Task: estimate the DFT-r2SCAN result for a Ti interstitial in ZB GaAs (minimum-energy geometry along the jump path) (remark: this method missed its lab check).
Answer: elastic dipole P at charge +1, Fermi level at the valence band maximum, with P_ij = P δ_ij (positive for expansion of the host) 6.1 eV

Q: What does DFT-PBEsol give for Ag at a substitutional site in Mo [Im-3m] (remark: this method missed its lab check)?
A: The principal value of the isotropic elastic dipole tensor, P (positive = expansive) is 1.9 eV.

Q: What does RPBE give for Pt at a substitutional site in Nb [Im-3m] (remark: the same calculation in PBEsol missed its lab check)?
A: The principal value of the isotropic elastic dipole tensor, P (positive = expansive) is -4.5 eV.

Task: estimate the DFT-HSE06 result for a Ru interstitial in β-SiC (minimum-energy geometry along the jump path) (remark: a rival form or path lies close; not checked against measurements).
Answer: elastic dipole P at charge +2, Fermi level at the valence band maximum, with P_ij = P δ_ij (positive for expansion of the host) 17.8 eV

Task: estimate the DFT-r2SCAN result for Sn at a substitutional site in fcc Au (remark: the same calculation in PBEsol missed its lab check).
Answer: principal value of the isotropic elastic dipole tensor, P (positive = expansive) 4.7 eV

Q: What does RPBE give for Si at a substitutional site in face-centered cubic Rh (remark: the same calculation in PBEsol missed its lab check)?
A: The principal value of the isotropic elastic dipole tensor, P (positive = expansive) is -2.8 eV.

Task: estimate the DFT-r2SCAN result for a Sc interstitial in diamond cubic Si [Fd-3m] (charge-state-specific ground-state geometry).
Answer: elastic dipole P at charge +3, Fermi level at the valence band maximum, with P_ij = P δ_ij (positive for expansion of the host) 11.0 eV

Q: What does RPBE give for a N interstitial in face-centered cubic Al (minimum-energy geometry along the jump path) (remark: the same calculation in PBEsol missed its lab check)?
A: The principal value of the isotropic elastic dipole tensor, P (positive = expansive) is 5.1 eV.

Task: estimate the DFT-r2SCAN result for substitutional Si on the Al site paired with a H interstitial in zincblende AlAs (charge-state-specific ground-state geometry) (remark: not checked against measurements).
Answer: one third of the trace of the isotropic elastic dipole tensor, Tr(P)/3, in the 0 charge state (positive if the defect expands the lattice) -0.8 eV

Q: What does DFT-r2SCAN give for substitutional O on the N site in rocksalt TiN (remark: not checked against measurements)?
A: The principal value of the isotropic elastic dipole tensor, P (positive = expansive) is 1.7 eV.

Q: What does DFT-HSE06 give for W at a substitutional site in Ge-I (charge-state-specific ground-state geometry)?
A: The one third of the trace of the isotropic elastic dipole tensor, Tr(P)/3, in the 0 charge state (positive if the defect expands the lattice) is 2.2 eV.

Task: estimate the DFT-HSE06 result for substitutional B on the Ge site paired with substitutional P on the Si site in zincblende SiGe (chemically ordered alloy, most stable configuration at every charge state) (remark: not checked against measurements).
Answer: one third of the trace of the isotropic elastic dipole tensor, Tr(P)/3, in the 0 charge state (positive if the defect expands the lattice) -12.8 eV

Q: What does RPBE give for Zn at a substitutional site in Cu [Fm-3m] (remark: the same calculation in PBEsol missed its lab check)?
A: The principal value of the isotropic elastic dipole tensor, P (positive = expansive) is 1.7 eV.

Q: What does DFT-r2SCAN give for substitutional O on the C site in rocksalt TiC (remark: not checked against measurements)?
A: The principal value of the isotropic elastic dipole tensor, P (positive = expansive) is -1.3 eV.

Q: What does DFT-PBEsol give for substitutional Cu on the Ni site in B2 NiAl [Pm-3m] (remark: not checked against measurements)?
A: The principal value of the isotropic elastic dipole tensor, P (positive = expansive) is 2.1 eV.

Task: estimate the DFT-r2SCAN result for substitutional Cu on the Ru site in B2 RuAl [Pm-3m] (remark: not checked against measurements).
Answer: principal value of the isotropic elastic dipole tensor, P (positive = expansive) -1.0 eV

Task: estimate the DFT-r2SCAN result for substitutional Co on the Mg site in B1 MgO (charge-state-specific ground-state geometry) (remark: the spin is unsure; not checked against measurements).
Answer: elastic dipole P at charge +1, Fermi level at the valence band maximum, with P_ij = P δ_ij (positive for expansion of the host) -3.2 eV

Q: What does DFT-r2SCAN give for a He interstitial in cubic diamond (C) (minimum-energy geometry along the jump path) (remark: this method missed its lab check)?
A: The one third of the trace of the isotropic elastic dipole tensor, Tr(P)/3, in the 0 charge state (positive if the defect expands the lattice) is 12.1 eV.

Task: estimate the DFT-PBEsol result for Hf on W's site in W [Im-3m] (remark: this method missed its lab check).
Answer: principal value of the isotropic elastic dipole tensor, P (positive = expansive) 6.7 eV

Q: What does DFT-r2SCAN give for substitutional Sb on the Co site in fluorite-type CoSi2 (remark: not checked against measurements)?
A: The principal value of the isotropic elastic dipole tensor, P (positive = expansive) is 25.5 eV.

Task: estimate the DFT-r2SCAN result for a vacancy of Cu in Cu2O [Pn-3m] (in its lowest form at each charge) (remark: not checked against measurements).
Answer: elastic dipole P at charge -1, Fermi level at the valence band maximum, with P_ij = P δ_ij (positive for expansion of the host) -8.5 eV

Task: estimate the RPBE result for Ag on Ni's site in Ni [Fm-3m] (remark: this method missed its lab check).
Answer: principal value of the isotropic elastic dipole tensor, P (positive = expansive) 8.1 eV

Q: What does DFT-PBEsol give for substitutional Sb on the Zr site in rocksalt ZrN (remark: not checked against measurements)?
A: The principal value of the isotropic elastic dipole tensor, P (positive = expansive) is 8.9 eV.

Q: What does RPBE give for the vacancy in face-centered cubic Ag (minimum-energy geometry along the jump path) (remark: the same calculation in PBEsol missed its lab check)?
A: The principal value of the isotropic elastic dipole tensor, P (positive = expansive) is -2.2 eV.

Task: estimate the RPBE result for substitutional vanadium on the Ta site in rocksalt TaC [Fm-3m] (remark: not checked against measurements).
Answer: principal value of the isotropic elastic dipole tensor, P (positive = expansive) -6.4 eV

Task: estimate the DFT-PBEsol result for Zr at a substitutional site in Ta [Im-3m] (remark: this method missed its lab check).
Answer: principal value of the isotropic elastic dipole tensor, P (positive = expansive) 4.5 eV

Q: What does RPBE give for substitutional Ir on the Ni site in Ni1 Si2 [Fm-3m] (remark: not checked against measurements)?
A: The principal value of the isotropic elastic dipole tensor, P (positive = expansive) is 4.6 eV.

Q: What does DFT-r2SCAN give for Mo at a substitutional site in fcc Ir (remark: the same calculation in PBEsol missed its lab check)?
A: The principal value of the isotropic elastic dipole tensor, P (positive = expansive) is 2.3 eV.